Calculated properties

Calculations on NpP (neptunium phosphide) in P6₃/mmc, No. 194 with r²SCAN (remark: doubtful: it relaxed to a cell whose proportions differ from the given one's by over 8%) yield an E − E_rocksalt of 78.12 meV/atom, a Poisson's ratio ν_H in the Hill approximation of 0.359, a longitudinal sound speed in the polycrystalline material of 3.452 km s⁻¹, a shear sound speed (polycrystalline) of 1.620 km s⁻¹ and an elastic Debye temperature θ_D of 185.3 K.

With GGA-PBEsol, we obtain for TaNb₅Mo₆ in Immm, No. 71 ((100)-plane biaxial strain: -1.5%) a N(E) within ~0.4 eV of E_F of 0.660 states/eV per atom, a strain energy per atom of 8.253 meV/atom and an average in-plane normal stress (+ tensile, − compressive) of -5.196 GPa.

With vdW-DF-cx, we obtain for Al₃B₃N₄As₂ in Amm2, No. 38 (remark: doubtful: it includes the strain energy of another functional's geometry) a formation energy of -0.23 eV/atom.

With r2SCAN+rVV10, we obtain for MoSTe in P3m1 (on the lattice of TiSTe) a mean nearest-neighbour (NN) spacing of 2.553 Å and a mean distance between the molybdenum site and the 3 closest atoms of 2.436 Å.

With r²SCAN, we obtain for CsRb3Cu2Sn2 in Pm (+1% biaxial strain in the (010) plane, other dimensions held) a N(E) within ~0.2 eV of E_F of 0.682 states/eV per atom, a strain energy per atom of 0.601 meV/atom and an average in-plane normal stress (+ tensile, − compressive) of 0.306 GPa.

With MACE-MPA-0 (machine-learned potential), we obtain for NiAu₂Sn₄ in C2/m, No. 12 a VRH shear modulus G of 20.60 GPa, a Young's modulus (Voigt–Reuss–Hill average) of 56.10 GPa, a Poisson's ratio ν_H in the Hill approximation of 0.362, a longitudinal sound speed in the polycrystalline material of 3.125 km s⁻¹, a shear sound speed (polycrystalline) of 1.455 km s⁻¹ and an elastic Debye temperature θ_D of 172.5 K.

With r²SCAN, we obtain for Co₂AuCuN in P4/mmm, No. 123 (remark: not the ground state) a V/N of 11.6 Å³ per atom.

With HSE06+D3, we obtain for C₁₀H₁₀O₂S₂ in C2/c, No. 15 ((010)-plane biaxial strain: +0.75%) a longest O–neighbour distance in the first coordination sphere of 1.420 Å and a strain along the (010) plane normal of -0.421 %.